Simulation summary

Task: estimate the r2SCAN result for an O atom (bonded to 4 In; 2.84 Å from the defect) at interstitial H (charge -1; as a hydroxyl; nearest metals In at 2.5 Å, In at 2.6 Å, In at 2.7 Å, In at 2.8 Å and In at 2.9 Å) in am-In2O3 (remark: such values missed their lab check; a learned potential made the glass; it may ionize in a larger cell; metals trap two of the electrons, and in HSE06 such forms are almost never as stable as charge +1; includes a lasting rearrangement of the glass).
Answer: quadrupole coupling C_Q of ¹⁷O -2.98 MHz and field-gradient asymmetry η 0.83

Task: estimate the LAK on r²SCAN geometries result for an O atom (bonded to 3 Ga; 3.23 Å from the defect) at interstitial H (charge -1; as H on metal; nearest metals Ga at 1.6 Å, Ga at 1.9 Å, Ga at 2.9 Å, Ga at 3.0 Å and Ga at 3.4 Å) in amorphous Ga2O3 (remark: such values missed their lab check; a learned potential made the glass; usually not the lowest form at this charge; includes a lasting rearrangement of the glass).
Answer: quadrupole coupling C_Q of ¹⁷O 3.99 MHz

Task: estimate the r²SCAN with semicore states result for an O atom (bonded to 1 Ga and 3 Zn at 1.88 to 2.13 Å) in a-GaZnO (Ga:Zn = 1:2) (non-defective cell, melt-quench realization 7) (remark: such values missed their lab check; a learned potential made the glass).
Answer: quadrupole coupling C_Q of ¹⁷O 3.38 MHz

Task: estimate the LAK on r²SCAN geometries result for an O atom (bonded to 1 In and 2 Ga; 3.85 Å from the defect) at interstitial H (charge -1; as a hydroxyl; nearest metals Ga at 2.4 Å, In at 2.6 Å, Ga at 2.7 Å, Ga at 2.8 Å and Ga at 3.1 Å) in amorphous In-Ga oxide (In:Ga = 1:2) (remark: such values missed their lab check; a learned potential made the glass; metals trap two of the electrons, and in HSE06 such forms are almost never as stable as charge +1; includes a lasting rearrangement of the glass).
Answer: quadrupole coupling C_Q of ¹⁷O 4.83 MHz

Task: estimate the r²SCAN with semicore states result for an O atom (bonded to 1 Ga and 2 Zn at 1.81 to 1.90 Å) in a-GaZnO (Ga:Zn = 1:1) (non-defective cell, melt-quench realization 3) (remark: such values missed their lab check; a learned potential made the glass).
Answer: quadrupole coupling C_Q of ¹⁷O 5.27 MHz

Task: estimate the LAK on r²SCAN geometries result for an O atom (bonded to 2 In, 1 Ga and 1 Zn; 3.05 Å from the defect) at an O vacancy (charge +2; the missing O was bonded to 2 In and 1 Zn; nearest metals Zn at 2.4 Å, Zn at 2.6 Å, In at 2.7 Å, In at 3.0 Å and In at 3.1 Å) in amorphous 2:1:3 indium-gallium-zinc oxide (remark: such values missed their lab check; a learned potential made the glass).
Answer: quadrupole coupling C_Q of ¹⁷O 2.45 MHz

Task: estimate the r2SCAN result for an O atom (bonded to 4 Zn; 2.24 Å from the defect) at an O vacancy holding two H (charge +2; as one H on metal and a hydroxyl; the missing O was bonded to 1 Ga and 3 Zn; nearest metals Ga at 1.7 Å, Zn at 2.1 Å, Zn at 2.1 Å, Zn at 2.3 Å and Zn at 3.4 Å) in a-GaZnO (Ga:Zn = 1:5) (remark: such values missed their lab check; a learned potential made the glass; the sign means little, as η is near 1).
Answer: quadrupole coupling C_Q of ¹⁷O 2.26 MHz and field-gradient asymmetry η 0.91

Task: estimate the HSE06 on r²SCAN geometries result for an O atom (bonded to 3 Ga and 1 Zn; to 3 Ga without the defect; 3.18 Å from the defect) at an O vacancy holding one H (charge +1; as H on metal; the missing O was bonded to 1 In, 1 Ga and 1 Zn; nearest metals Ga at 1.9 Å, In at 2.1 Å, Zn at 2.2 Å, Ga at 3.5 Å and Zn at 3.6 Å) in amorphous 1:4:1 indium-gallium-zinc oxide (remark: such values missed their lab check; a learned potential made the glass; the sign means little, as η is near 1).
Answer: quadrupole coupling C_Q of ¹⁷O -2.13 MHz

Task: estimate the HSE06 on r²SCAN geometries result for an O atom (bonded to 3 Ga; 3.51 Å from the defect) at interstitial H (charge +1; as a hydroxyl; nearest metals Ga at 2.4 Å, Zn at 2.5 Å, Zn at 2.5 Å, Ga at 2.6 Å and Ga at 2.8 Å) in a-GaZnO (Ga:Zn = 5:1) (remark: such values missed their lab check; a learned potential made the glass).
Answer: quadrupole coupling C_Q of ¹⁷O 4.52 MHz

Task: estimate the LAK on r²SCAN geometries result for an O atom (bonded to 3 In and 1 Ga at 1.83 to 2.45 Å) in amorphous In-Ga oxide (In:Ga = 2:1) (defect-free, quenched sample 7) (remark: such values missed their lab check; a learned potential made the glass).
Answer: quadrupole coupling C_Q of ¹⁷O 2.59 MHz

Q: What does r2SCAN give for an O atom (bonded to 3 In and 1 Zn; 3.24 Å from the defect) at interstitial H (charge -1; as a hydroxyl; nearest metals Ga at 2.4 Å, Ga at 2.5 Å, Zn at 2.5 Å, In at 2.7 Å and In at 2.7 Å) in amorphous In-Ga-Zn oxide (In:Ga:Zn = 3:2:1) (remark: such values missed their lab check; a learned potential made the glass; it may ionize in a larger cell; metals trap two of the electrons, and in HSE06 such forms are almost never as stable as charge +1)?
A: The quadrupole coupling C_Q of ¹⁷O is 2.12 MHz and the field-gradient asymmetry η is 0.72.

Q: What does LAK on r²SCAN geometries give for an O atom (bonded to 2 Ga and 1 Zn; to 3 Ga and 1 Zn without the defect; 3.01 Å from the defect) at interstitial H (charge +1; as a hydroxyl; nearest metals Zn at 2.4 Å, Zn at 2.5 Å, Ga at 2.6 Å, Zn at 2.7 Å and Ga at 3.0 Å) in amorphous Ga-Zn oxide (Ga:Zn = 2:1) (remark: such values missed their lab check; a learned potential made the glass; includes a lasting rearrangement of the glass)?
A: The quadrupole coupling C_Q of ¹⁷O is -3.77 MHz.

Task: estimate the r2SCAN result for an O atom (bonded to 1 In and 2 Ga; 3.34 Å from the defect) at interstitial H (charge +1; as a hydroxyl; nearest metals Ga at 2.4 Å, Ga at 2.6 Å, Ga at 2.9 Å, Ga at 2.9 Å and In at 3.1 Å) in a-InGaO (In:Ga = 1:5) (remark: such values missed their lab check; a learned potential made the glass; includes a lasting rearrangement of the glass).
Answer: quadrupole coupling C_Q of ¹⁷O -3.91 MHz and field-gradient asymmetry η 0.63

Q: What does LAK on r²SCAN geometries give for an O atom (bonded to 2 In and 2 Zn at 1.90 to 2.18 Å) in a-InZnO (In:Zn = 1:2) (non-defective cell, melt-quench realization 7) (remark: such values missed their lab check; a learned potential made the glass)?
A: The quadrupole coupling C_Q of ¹⁷O is 1.31 MHz.

Q: What does r2SCAN give for an O atom (of a hydroxyl; neighbours Zn at 2.08 Å (which has 5 O), In at 2.10 Å (5 O), Zn at 2.22 Å (4 O); H at 1.016 Å; 1.02 Å from the defect) at interstitial H (charge -1; as a hydroxyl; nearest metals Zn at 2.2 Å, In at 2.4 Å, Zn at 2.4 Å, Zn at 2.7 Å and Zn at 3.0 Å) in amorphous In-Ga-Zn oxide (In:Ga:Zn = 1:1:2) (remark: such values missed their lab check; a learned potential made the glass; it may ionize in a larger cell; metals trap two of the electrons, and in HSE06 such forms are almost never as stable as charge +1)?
A: The quadrupole coupling C_Q of ¹⁷O is 5.20 MHz and the field-gradient asymmetry η is 0.55.

Q: What does HSE06 on r²SCAN geometries give for an O atom (bonded to 2 Ga and 1 Zn; 3.38 Å from the defect) at an O vacancy holding two H (charge 0; as two H on metals; the missing O was bonded to 2 Ga and 2 Zn; nearest metals Zn at 1.9 Å, Ga at 2.0 Å, Ga at 2.1 Å, Zn at 2.4 Å and Zn at 3.4 Å) in amorphous 1:3:2 indium-gallium-zinc oxide (remark: such values missed their lab check; a learned potential made the glass)?
A: The quadrupole coupling C_Q of ¹⁷O is 4.13 MHz.

Task: estimate the r²SCAN with semicore states result for an O atom (bonded to 4 In at 2.17 to 2.23 Å) in a-InZnO (In:Zn = 5:1) (non-defective cell, melt-quench realization 3) (remark: such values missed their lab check; a learned potential made the glass).
Answer: quadrupole coupling C_Q of ¹⁷O 1.47 MHz

Task: estimate the r2SCAN result for an O atom (bonded to 4 In; 2.63 Å from the defect) at an O vacancy holding two H (charge +2; as one H on metal and a hydroxyl; the missing O was bonded to 3 In and 1 Ga; nearest metals In at 2.1 Å, Ga at 2.2 Å, In at 2.2 Å, In at 2.5 Å and In at 3.4 Å) in a-InGaO (In:Ga = 3:1) (remark: such values missed their lab check; a learned potential made the glass).
Answer: quadrupole coupling C_Q of ¹⁷O -2.91 MHz and field-gradient asymmetry η 0.25

Q: What does LAK on r²SCAN geometries give for an O atom (bonded to 3 Ga; 2.89 Å from the defect) at an O vacancy holding one H (charge +1; as H on metal; the missing O was bonded to 2 In and 2 Ga; nearest metals Ga at 1.9 Å, Ga at 2.2 Å, In at 2.4 Å, In at 2.4 Å and Zn at 3.5 Å) in amorphous 2:3:1 indium-gallium-zinc oxide (remark: such values missed their lab check; a learned potential made the glass)?
A: The quadrupole coupling C_Q of ¹⁷O is 5.95 MHz.

Q: What does r2SCAN give for an O atom (bonded to 1 In, 1 Ga and 1 Zn; 3.54 Å from the defect) at interstitial H (charge -1; as H on metal; nearest metals Ga at 1.6 Å, Zn at 2.2 Å, Zn at 2.6 Å, Ga at 3.1 Å and Ga at 3.2 Å) in amorphous 1:2:1 indium-gallium-zinc oxide (remark: such values missed their lab check; a learned potential made the glass; usually not the lowest form at this charge; includes a lasting rearrangement of the glass)?
A: The quadrupole coupling C_Q of ¹⁷O is 6.04 MHz and the field-gradient asymmetry η is 0.32.

Task: estimate the r2SCAN result for an O atom (bonded to 2 In, 1 Ga and 1 Zn; 3.82 Å from the defect) at an O vacancy (charge +2; the missing O was bonded to 1 In, 1 Ga and 1 Zn; nearest metals Zn at 1.8 Å, In at 2.3 Å, Ga at 2.5 Å, Ga at 3.5 Å and In at 4.0 Å) in InGaZnO4 in a low-density amorphous state at 5.24 g/cm³ (remark: such values missed their lab check; a learned potential made the glass; includes a lasting rearrangement of the glass; the sign means little, as η is near 1).
Answer: quadrupole coupling C_Q of ¹⁷O 1.97 MHz and field-gradient asymmetry η 0.97

Task: estimate the r2SCAN result for an O atom (bonded to 2 In and 1 Zn; to 2 In and 2 Zn without the defect; 1.97 Å from the defect) at an O vacancy (charge +2; the missing O was bonded to 3 In and 1 Zn; nearest metals Zn at 2.4 Å, In at 2.4 Å, In at 2.5 Å, In at 2.7 Å and In at 2.9 Å) in amorphous 1:3:6 indium-gallium-zinc oxide (remark: such values missed their lab check; a learned potential made the glass; includes a lasting rearrangement of the glass).
Answer: quadrupole coupling C_Q of ¹⁷O 3.71 MHz and field-gradient asymmetry η 0.45

Q: What does LAK on r²SCAN geometries give for an O atom (bonded to 1 In and 2 Zn at 1.90 to 2.13 Å) in a-InZnO (In:Zn = 2:1) (non-defective cell, melt-quench realization 3) (remark: such values missed their lab check; a learned potential made the glass)?
A: The quadrupole coupling C_Q of ¹⁷O is 3.87 MHz.

Q: What does HSE06 on r²SCAN geometries give for an O atom (bonded to 2 In and 2 Ga; to 1 In and 2 Ga without the defect; 3.94 Å from the defect) at an O vacancy (charge +2; the missing O was bonded to 1 In and 2 Ga; nearest metals In at 2.2 Å, Ga at 2.4 Å, Ga at 2.8 Å, In at 2.9 Å and In at 3.4 Å) in a-InGaO (In:Ga = 1:1) (remark: such values missed their lab check; a learned potential made the glass; includes a lasting rearrangement of the glass; the sign means little, as η is near 1)?
A: The quadrupole coupling C_Q of ¹⁷O is -2.23 MHz.

Task: estimate the LAK on r²SCAN geometries result for an O atom (bonded to 3 In and 1 Zn; 3.94 Å from the defect) at interstitial H (charge +1; as a hydroxyl; nearest metals In at 2.5 Å, In at 2.5 Å, In at 2.7 Å, Zn at 3.0 Å and In at 3.3 Å) in amorphous In-Ga-Zn oxide (In:Ga:Zn = 2:1:2) (remark: such values missed their lab check; a learned potential made the glass).
Answer: quadrupole coupling C_Q of ¹⁷O 1.09 MHz